r2SCAN+SOC run on Pd7Pb (Fm-3m), at a pressure of 8 GPa finished: cell volume per atom = 15.2 Å3/atom